Simulation summary

| Crystal | Case | Theory | Remark | Result |
|---|---|---|---|---|
| monoclinic (P21/c) ZrO2 with Pb on 9.38% of the cation sites and compensating vacancies on 4.69% of the O sites | stress-free, one quasi-random Zr29Pb3O61 cell | DFT (PBEsol) | not checked against measurements | theoretical electronic band gap (counting any defect levels) 2.8 eV |
| Hf0.5Zr0.5O2 + 12.5 at.% Sc + 12.5 at.% Nb (cation basis), orthorhombic Pbca, antipolar | zero external stress, random alloy modelled by one Hf12Zr12Sc4Nb4O64 SQS | HSE06 on r2SCAN+rVV10 geometries | not checked against measurements | theoretical electronic band gap (counting any defect levels) 4.5 eV |
| h-BN-like GaN with 6.25% B substitution on the cation sublattice, layers constrained to be planar | zero external stress, random alloy modelled by one Ga45B3N48 SQS | HSE06 on r2SCAN+rVV10 geometries | this method missed its lab check | theoretical electronic band gap (counting any defect levels) 3.1 eV |
| Hf0.5Zr0.5O2:Si (Pca2₁, Si on 6.25% of cation sites) | (111) film, in-plane biaxial strain 0%, a single quasi-random Hf15Zr15Si2O64 configuration | HSE06 on r2SCAN+rVV10 geometries | not checked against measurements | theoretical electronic band gap (counting any defect levels) 5.6 eV |
| monoclinic (P21/c) HfO2 with N on 3.12% of the anion sites and compensating vacancies on 1.56% of the O sites | clamped to the polar phase's (111) plane at -2% biaxial strain, in its own lowest orientation, Hf32O61N2 cell | DFT (r2SCAN) | not checked against measurements; the monoclinic phase is strongly distorted | theoretical electronic band gap (counting any defect levels) 3.9 eV |
| wurtzite AlN with Sc on 41.7% of the cation sites | (0001) film at +3% biaxial strain, one quasi-random Al28Sc20N48 cell, lowest unconstrained path found for polarization reversal in 48 formula units | HSE06 on r2SCAN+rVV10 geometries | - | theoretical electronic band gap (at the transition state) 2.8 eV |
| h-BN-like AlN with 8.33% Lu substitution on the cation sublattice, layers constrained to be planar | on a wurtzite-phase (0001) template at -3% epitaxial strain, single quasirandom Al44Lu4N48 supercell | HSE06 on r2SCAN+rVV10 geometries | this method missed its lab check | theoretical electronic band gap (counting any defect levels) 4.2 eV |
| 180° domain boundary on (10-10) in wurtzite CdSe | IDB* model of the zigzag inversion domain boundary, ε11 = ε22 = -3% (3 = polar axis) | HSE06 on r2SCAN+rVV10 geometries | not checked against measurements; small changes of the gap are unreliable | theoretical electronic band gap (of a single domain, on the supercell's k-mesh) 1.5 eV; theoretical electronic band gap (with the walls, on the supercell's k-mesh) 1.5 eV; valence band edge relative to the single-domain value -0.01 eV; change in conduction band minimum from the single-domain value 0.04 eV |
| monoclinic (P21/c) Hf0.5Zr0.5O2 with Sc on 12.5% of the cation sites and compensating vacancies on 3.12% of the O sites | clamped to the polar phase's (001) plane at +2% biaxial strain, in its own lowest orientation, one quasi-random Hf14Zr14Sc4O62 cell | DFT (LDA) | not checked against measurements | theoretical electronic band gap (counting any defect levels) 3.4 eV |
| polar orthorhombic (Pca21) HfO2 with Al on 6.25% of the cation sites and Ta on 6.25% of the cation sites | stress-free, one quasi-random Hf28Al2Ta2O64 cell | hybrid DFT (HSE06) | not checked against measurements | theoretical electronic band gap (counting any defect levels) 5.5 eV |
| anatase TiO2 supercell of 16 formula units with 1 Ca substituting for Ti and 2 F for O | lowest-energy arrangement identified, zero stress, space group P-4m2 | HSE06 on r2SCAN+rVV10 geometries | not checked against measurements | theoretical electronic band gap 3.7 eV |
| anatase TiO2 with 1 Zr for Ti in 8 formula units | stress-free, space group P-42m | DD-PBE0 on r2SCAN+rVV10 geometries | not checked against measurements | theoretical electronic band gap 3.6 eV |
| HfO2:Ti (Pca2₁, Ti on 6.25% of cation sites) | (001) film, in-plane biaxial strain 0%, a single quasi-random Hf30Ti2O64 configuration | r2SCAN+rVV10 | not checked against measurements | theoretical electronic band gap (counting any defect levels) 3.4 eV |
| Hf0.5Zr0.5O2 with the monoclinic P21/c structure, La acceptors on 12.5% of the cation sublattice, O-site vacancies (3.12%) providing charge compensation | coherent with the (001) plane of the polar phase at +2% biaxial strain, in its own most stable orientation, one SQS supercell (Hf14Zr14La4O62) | DFT (r2SCAN) | not checked against measurements | theoretical electronic band gap (counting any defect levels) 4.1 eV |
| Hf0.5Zr0.5O2 (polar orthorhombic, No. 29) doped with La on 12.5% of cation sites and F on 6.25% of anion sites | no applied stress, one quasirandom Hf14Zr14La4O60F4 supercell, single-domain homogeneous reversal, Pbcm-mediated, O crossing from one side of the cation planes to the other | HSE06 on r2SCAN+rVV10 geometries | - | theoretical electronic band gap (at the transition state) 5.3 eV |
| antipolar o-HfO2 (Pbca) doped with 3.12 cat.% Ta and with N on 1.56% of the anion sites | zero external stress, random alloy modelled by one Hf31TaO63N SQS | r2SCAN+rVV10 | not checked against measurements | theoretical electronic band gap (counting any defect levels) 4.2 eV |
| parallel bilayer InSe with AbbA BccB stacking | stacking order: bottom → top, anions: uppercase | r2SCAN+rVV10 | not checked against measurements | theoretical electronic band gap 1.5 eV |
| tetragonal (P42/nmc) HfO2 with Al on 6.25% of the cation sites and compensating vacancies on 1.56% of the O sites | clamped to the polar phase's (111) plane at +3% biaxial strain, in its own lowest orientation, one quasi-random Hf30Al2O63 cell | HSE06 on r2SCAN+rVV10 geometries | not checked against measurements; the tetragonal cell is distorted, and is tetragonal only on average | theoretical electronic band gap (counting any defect levels) 6.0 eV |
| wurtzite AlN with Sc on 25% of the cation sites | (0001) film at -2% biaxial strain, one quasi-random Al36Sc12N48 cell | HSE06 on r2SCAN+rVV10 geometries | this method missed its lab check | theoretical electronic band gap (counting any defect levels) 5.0 eV |
| wurtzite-structure AlN containing 8.33 at.% calcium and 8.33 at.% hafnium relative to total cations | (0001) film, in-plane biaxial strain +1%, a single quasi-random Al40Ca4Hf4N48 configuration | DFT (PBEsol) | the same calculation in HSE06 missed its lab check | theoretical electronic band gap (counting any defect levels) 2.5 eV |
| Pca2_1 Hf0.5Zr0.5O2:(Y,Ce) with 6.25% Y and 3.12% Ce on the cation sublattice and 1.56% charge-compensating V_O on the O sublattice | zero external stress, random alloy modelled by one Zr15Hf14Y2CeO63 SQS | DFT (r2SCAN) | not checked against measurements | theoretical electronic band gap (counting any defect levels) 2.0 eV |
| polar orthorhombic (Pca21) Hf0.5Zr0.5O2 with Cd on 6.25% of the cation sites and compensating vacancies on 3.12% of the O sites | no applied stress, one quasirandom Hf15Zr15Cd2O62 supercell, single-domain homogeneous reversal by way of the T phase (P4_2/nmc) | HSE06 on r2SCAN+rVV10 geometries | - | theoretical electronic band gap (at the transition state) 5.0 eV |
| rutile cell of 8 TiO2 formula units in which 2 Ga and 2 Ta occupy Ti sites | lowest-energy ordering found, stress-free Imm2 structure | DFT (LDA) | not checked against measurements | theoretical electronic band gap 2.0 eV |
| wurtzite-structure GaN containing 12.5 at.% beryllium and 12.5 at.% titanium relative to total cations | zero external stress, random alloy modelled by one Ga36Be6Ti6N48 SQS | hybrid DFT (HSE06) | this method missed its lab check | theoretical electronic band gap (counting any defect levels) 2.8 eV |
| beryllium-doped wurtzite ZnO (8.33% of cation sites) | (0001) film, in-plane biaxial strain 0%, a single quasi-random Zn44Be4O48 configuration | HSE06 on r2SCAN+rVV10 geometries | this method missed its lab check | theoretical electronic band gap (counting any defect levels) 2.8 eV |
| polar orthorhombic (Pca21) ZrO2 with Sc on 6.25% of the cation sites and compensating vacancies on 1.56% of the O sites | (111) film, in-plane biaxial strain -1%, a single quasi-random Zr30Sc2O63 configuration | r2SCAN+rVV10 | not checked against measurements | theoretical electronic band gap (counting any defect levels) 3.8 eV |
| rutile-phase TiO2 with 1 substitutional Hf on the Ti sublattice per 8-formula-unit supercell | (110) film coherently strained to MoO2, space group Cm | DD-PBE0 on r2SCAN+rVV10 geometries | not checked against measurements; for one orientation of the dopants | theoretical electronic band gap 3.5 eV |
| (La, Nb) co-doped monoclinic Hf0.5Zr0.5O2 (P21/c) with 12.5% La and 12.5% Nb on the cation sites | zero external stress, random alloy modelled by one Hf12Zr12La4Nb4O64 SQS | r2SCAN+rVV10 | not checked against measurements | theoretical electronic band gap (counting any defect levels) 3.3 eV |
| h-BN-like GaN with 8.33% La substitution on the cation sublattice, layers constrained to be planar | zero external stress, random alloy modelled by one Ga44La4N48 SQS | HSE06 on r2SCAN+rVV10 geometries | this method missed its lab check | theoretical electronic band gap (counting any defect levels) 2.5 eV |
| tetragonal (P42/nmc) ZrO2 with Gd on 12.5% of the cation sites, Ti on 6.25% of the cation sites and compensating vacancies on 3.12% of the O sites | stress-free, one quasi-random Zr26Gd4Ti2O62 cell | DFT (LDA) | not checked against measurements; 4f levels left out | theoretical electronic band gap (counting any defect levels) 3.3 eV |
| Ti-doped t-HfO2 (P42/nmc, 18.8% Ti on cation sites) | zero external stress, random alloy modelled by one Hf26Ti6O64 SQS | DFT (LDA) | not checked against measurements; the tetragonal cell is distorted, and is tetragonal only on average | theoretical electronic band gap (counting any defect levels) 3.0 eV |
| Hf0.5Zr0.5O2 (polar orthorhombic, No. 29) doped with V on 6.25% of cation sites and N on 3.12% of anion sites | no applied stress, one quasirandom Hf15Zr15V2O62N2 supercell, single-domain homogeneous reversal by way of the T phase (P4_2/nmc) | HSE06 on r2SCAN+rVV10 geometries | - | theoretical electronic band gap (at the transition state) 3.5 eV |